| Compound | Symmetry | System | Method | Remark | Result |
|---|---|---|---|---|---|
| trigonal TiSi3C4 | P3m1, trigonal | (11-20) surface plane, film thickness 6.3 Å | hybrid DFT (HSE06) | - | calculated smallest direct gap 1.954 eV |
| trigonal Cu2InAlO4 | P-3m1, trigonal | neutral aluminum antisite on the copper site, 32 atoms per supercell | hybrid DFT (HSE06) | - | calculated widest gap near the Fermi level 1.279 eV; calculated gap between filled and empty levels 1.002 eV |
| trigonal Cu2InGaO4 | P-3m1, trigonal | neutral copper vacancy, 32 atoms per supercell | DFT (PBE) | - | calculated widest gap near the Fermi level 0.737 eV; calculated gap between filled and empty levels 0.000 eV |
| cubic ZnCdRh4O8 | F-43m, cubic | - | SevenNet-l3i5 (machine-learned potential) | - | formation energy -0.85 eV per atom |
| orthorhombic HfZrSi2S2 | Imma, orthorhombic | - | PET-MAD-S 1.6+D3(BJ) (machine-learned potential) | - | volume 16.6 Å³ per atom |
| IrSi | P213 | (001) surface, 7.1 Å film | PET-MAD-S 1.6 (machine-learned potential) | - | surface energy 1.37 J/m² |
| Pt4S3Se5 | P3m1 | Nb substituting for Pt (site 4 of 4), 1 in 12 | rev-vdW-DF2 | - | substitution energy -0.69 eV |
| BiSb3Te6 | - | iodine on the tellurium site (site 2 of 6) in a sheet, site fraction 1/12 | DFT (PBE) | doubtful | work function 4.28 eV |
| orthorhombic NbWMo2Se8 | Pmm2, orthorhombic | arsenic on the selenium site (site 1 of 4), site fraction 1/16 | DFT (r2SCAN) | - | density of states within about 0.4 eV of the Fermi level 0.283 states/eV per atom |
| Si2CGe | P-4m2 | Al substituting for Si (next to 4 C), 25% Al | DFT (LDA) | - | density of states within about 0.4 eV of the Fermi level 0.144 states/eV per atom |
| rhombohedral Al2AsSb | R3m, rhombohedral | (11-20) surface plane, film thickness 6.3 Å | HSE06@PBE | - | calculated band gap 0.66 eV |
| TaMoN2 | P-3m1 | - | SevenNet-l3i5 (machine-learned potential) | - | lowest optical phonon at the zone centre (negative if imaginary) 39.41 cm⁻¹ |
| orthorhombic ZrGeTe4 | Cmc2_1, orthorhombic | antimony on the tellurium site (site 1 of 4), site fraction 1/24 | DFT (LDA) | - | calculated gap between filled and empty levels 0.000 eV |
| ZrSiO4 | I41/amd | (110) surface, 7.0 Å film | HSE06@PBE | - | electron affinity 2.84 eV |
| hexagonal Ca3S2Se | P-6m2, hexagonal | (11-20) surface plane, film thickness 8.0 Å | r2SCAN+rVV10 | - | calculated band gap 2.65 eV |
| tetragonal SiC | I-4m2, tetragonal | with +1% equibiaxial strain applied parallel to (001) | DFT (PBEsol) | - | lattice constant a 3.113 Å; lattice constant c 4.337 Å |